First-principles data

With PBEsol, we obtain for Hg4SrAs2 in No. 166 a density of states within about 0.4 eV of the Fermi energy of 0.331 states/eV per atom.